Calculated properties

PBEsol run on α-TeVO4 [P21/c], (001) surface, 12.1 Å film finished: surface energy = 0.54 J/m2
r2SCAN run on ZrMn6Ge6 [P6/mmm], (10-11) surface, 3.8 Å film (remark: doubtful) finished: surface energy = 1.27 J/m2
PBEsol run on K2CdGeSe4 [I-42m], (100) surface, 7.9 Å film finished: surface energy = 0.23 J/m2
SG4 run on (010) monoclinic La2PtGa surface [P21/m], 10.8 Å thick (remark: doubtful: it includes the strain energy of another functional's geometry) finished: surface energy = 1.03 J/m2